rev-vdW-DF2 gives the fragmentation of adsorbed CH$_3$C(CH$_3$)NCCH$_3$ into CH$_3$C(CH$_3$)N and CH$_3$C adspecies on Al-terminated Ni$_2$Al$_3$(10$\bar{1}$1) a C-N distance in the transition state (breaking bond) of 1.91 Å, a magnitude of the transition state's imaginary frequency (rigid slab) of 408 cm-1, a net Bader charge on the adsorbate in the transition state of -2.35 e and a zero-point correction to the forward barrier of -0.11 eV.